With rev-vdW-DF2//r²SCAN+rVV10, we obtain for the reaction N-H* + Hf(NEtMe)4 → N-Hf(NEtMe)3* + HNEtMe (first ligand exchange) on α-cristobalite SiO2(101) with 4.9 NH2 per nm² (1.63 nm² cell) (remark: not checked against measurements; the surface is metastable, as it has a lower form) an E$_{ads}$ before reaction (negative = bound) of -0.84 eV, an E$_{rxn}$ (separated products vs. separated reactants) of -0.60 eV, an energy change from the separated reactants to the separated products, at the energetically preferred site found of -0.74 eV, a pre-desorption reaction energy, from separated reactants to adsorbed products of -0.68 eV and an energy of desorption of the gaseous product of 0.08 eV.
Calculations on the etch step (*Si)2(*SiF)SiF + HCl(g) → (*Si)2SiClF + *SiHF (HCl breaking the Si-Si dimer bond) on Si(100)-2×1 with the dangling bond of every dimer atom saturated by one F (1.18 nm² surface cell) with rev-vdW-DF2//r²SCAN+rVV10 (remark: not checked against measurements) yield an adsorption energy E$_{ads}$ before reaction (negative = exothermic) of -0.19 eV and an energy change on forming the product from the separated reactants of -1.07 eV.